{"formula": "tetragonal (P42/nmc) phase of HfO2 doped with In on 6.25% of cation sites, with 1.56% of the O sites vacant for charge compensation", "case": "fully relaxed Hf30In2O63 supercell, one special quasi-random structure", "xc": "r²SCAN+rVV10", "remark": "not checked against measurements; the tetragonal cell is distorted, and is tetragonal only on average", "Hill bulk modulus, B_H [GPa]": 197, "Hill-averaged shear modulus [GPa]": 75}